First-principles data

Task: estimate the r2SCAN meta-GGA result for ScZrTi2P2 (space group I4mm).
Answer: field gradient Vzz (Sc) -2.47 ×10²¹ V/m², field gradient's asymmetry (Sc) 0.01, quadrupole coupling size (Sc) 13.1 MHz, highest NQR line (Sc) 2.81 MHz, field gradient Vzz (Zr) -5.69 ×10²¹ V/m² and field gradient's asymmetry (Zr) 0.01

Q: What does r2SCAN meta-GGA give for Sc3NiRu2 (space group Cmmm)?
A: The field gradient Vzz (Ni) is 2.73 ×10²¹ V/m², the field gradient's asymmetry (Ni) is 0.01, the quadrupole coupling size (Ni) is 10.7 MHz, the highest NQR line (Ni) is 5.36 MHz, the field gradient Vzz (Ru) is -2.09 ×10²¹ V/m² and the field gradient's asymmetry (Ru) is 0.47.

Q: What does r2SCAN meta-GGA give for Ba6AuSn2 (space group P21/c)?
A: The field gradient Vzz (Sn) is -6.30 ×10²¹ V/m² and the field gradient's asymmetry (Sn) is 0.69.

Task: estimate the r2SCAN meta-GGA result for Ca2HfZrO6 (space group P21/c).
Answer: field gradient Vzz (Ca) -2.54 ×10²¹ V/m², field gradient's asymmetry (Ca) 0.33, quadrupole coupling size (Ca) 2.51 MHz, highest NQR line (Ca) 0.531 MHz, field gradient Vzz (Hf) 5.58 ×10²¹ V/m² and field gradient's asymmetry (Hf) 0.53

Task: estimate the r2SCAN+rVV10 result for K2Pd2NpSe4 (space group C2/m).
Answer: field gradient Vzz (K) -1.02 ×10²¹ V/m², field gradient's asymmetry (K) 0.52, quadrupole coupling size (K) 1.49 MHz and highest NQR line (K) 0.777 MHz

Q: What does r2SCAN meta-GGA give for Ag4TiS4 (space group I-42m)?
A: The field gradient Vzz (Ti) is 0.86 ×10²¹ V/m², the field gradient's asymmetry (Ti) is 0.00, the quadrupole coupling size (Ti) is 5.12 MHz, the highest NQR line (Ti) is 1.10 MHz, the field gradient Vzz (S) is -1.47 ×10²¹ V/m² and the field gradient's asymmetry (S) is 0.22.

Q: What does r2SCAN+rVV10 give for CuTeBr (space group P21/c)?
A: The field gradient Vzz (Br) is 24.5 ×10²¹ V/m², the field gradient's asymmetry (Br) is 0.30, the quadrupole coupling size (Br) is 183 MHz and the highest NQR line (Br) is 92.7 MHz.

Q: What does r2SCAN+rVV10 give for PbHoInBr6 (space group P-31c)?
A: The field gradient Vzz (Pb) is 3.43 ×10²¹ V/m², the field gradient's asymmetry (Pb) is 0.00, the field gradient Vzz (In) is 0.72 ×10²¹ V/m², the field gradient's asymmetry (In) is 0.00, the quadrupole coupling size (In) is 13.4 MHz and the highest NQR line (In) is 2.24 MHz.

Q: What does r2SCAN meta-GGA give for MgPd3Al6 (space group P21/m)?
A: The field gradient Vzz (Mg) is -1.43 ×10²¹ V/m², the field gradient's asymmetry (Mg) is 0.04, the quadrupole coupling size (Mg) is 6.90 MHz and the highest NQR line (Mg) is 2.07 MHz.

Q: What does r2SCAN meta-GGA give for Ni4Rh5 (space group I4/mmm)?
A: The field gradient Vzz (Ni) is -0.94 ×10²¹ V/m², the field gradient's asymmetry (Ni) is 0.31, the quadrupole coupling size (Ni) is 3.69 MHz and the highest NQR line (Ni) is 1.87 MHz.

Q: What does r2SCAN meta-GGA give for Pm2UO6 (space group Immm)?
A: The field gradient Vzz (U) is -13.3 ×10²¹ V/m² and the field gradient's asymmetry (U) is 0.64.

Q: What does r2SCAN meta-GGA give for Pd8Ga2Sn (space group C2/m)?
A: The field gradient Vzz (Ga) is 4.11 ×10²¹ V/m², the field gradient's asymmetry (Ga) is 0.57, the quadrupole coupling size (Ga) is 17.0 MHz, the highest NQR line (Ga) is 8.94 MHz, the field gradient Vzz (Sn) is -10.4 ×10²¹ V/m² and the field gradient's asymmetry (Sn) is 0.01.